Simulation summary

crystal; symmetry; method; magnetic moment per atom [μB/atom]
TaFe2NiO6; P1; r2SCAN; 0.7
BiAc3Te6; R-3c; r²SCAN+D4; 0.0
Pt6WMg; Fm-3m; r2SCAN; 0.0
MoMn2CoO6; R3; r²SCAN+U; 0.7